DFT results

DFT-LDA gives As substituting for Te (site 1 of 2) in Zr2SSeTe2 (space group P3m1) (1 in 8) a density of states within about 0.4 eV of the Fermi energy of 0.426 states/eV per atom. DFT (PBEsol) gives HfWC (space group P3m1) a density of states within about 0.4 eV of the Fermi energy of 0.451 states/eV per atom. DFT (PBEsol) predicts that a neutral N monovacancy in NaCl-type protactinium mononitride (32-atom simulation cell) has a density of states within about 0.4 eV of the Fermi energy of 1.037 states/eV per atom. DFT (PBEsol) predicts that neutral Mo on the W site (next to 3 Mo, 1 Ta and 4 W) in TaW₆Mo (space group R3̄m) (32-atom simulation cell) has a density of states within about 0.4 eV of the Fermi energy of 0.404 states/eV per atom. PBE+D3(BJ) predicts that neutral Mo on the Nb site (site 1 of 2) in Nb₂MoReS₈ (space group Pmm2) (24-atom simulation cell) (remark: doubtful) has a density of states within about 0.4 eV of the Fermi energy of 0.143 states/eV per atom. DFT (PBE) predicts that CdSnP₂ (cadmium tin diphosphide) (space group R3m) has a density of states within about 0.4 eV of the Fermi energy of 0.164 states/eV per atom. DFT (PBE) predicts that Ca on a lattice site in Zr (zirconium) (space group Cmcm) (biaxial ε_∥ = -1.5% on (101̄0), 3.12% Ca) has a density of states within about 0.4 eV of the Fermi energy of 1.111 states/eV per atom. DFT (PBEsol) gives OsNi₃B₄ (space group Pm) a density of states within about 0.4 eV of the Fermi energy of 0.369 states/eV per atom. DFT (PBEsol) predicts that a Sb-on-Si substitution (next to 2 As and 2 P) in ordered BeSiAs₁.₅P₀.₅ (space group Pm) (1-in-8 replacement) has a density of states within about 0.4 eV of the Fermi energy of 0.115 states/eV per atom. DFT (PBE) gives a sheet of ordered W₀.₅Mo₀.₅TeS a density of states within about 0.4 eV of the Fermi energy of 0.258 states/eV per atom and an enthalpy of mixing from the two-dimensional end members WMoTe₄ and WMoS₄ of the same structure type of -73.63 meV/atom. SCAN gives neutral S on the Mo site (site 1 of 2) in NbMo₂S₃Se₃ (space group P3m1) (36-atom simulation cell) (remark: doubtful) a density of states within about 0.4 eV of the Fermi energy of 0.372 states/eV per atom. rev-vdW-DF2 gives MoTaTe₄ (space group P6̄m2) a density of states within about 0.4 eV of the Fermi energy of 0.444 states/eV per atom.